Simulation summary

Within r2SCAN meta-GGA, an O atom (bonded to 1 In, 1 Ga and 1 Zn; 2.56 Å from the defect) at interstitial H (charge -1; as a hydroxyl; nearest metals Ga at 2.6 Å, In at 2.7 Å, In at 2.7 Å, In at 2.9 Å and Zn at 3.0 Å) in low-density a-InGaZnO4 (ρ = 5.24 g/cm³) (remark: such values missed their lab check; a learned potential made the glass; metals trap two of the electrons, and in HSE06 such forms are almost never as stable as charge +1; includes a lasting rearrangement of the glass) is found to have a C_Q (e²qQ/h) of ¹⁷O of 4.59 MHz and an asymmetry η_Q of the quadrupole coupling tensor of 0.66.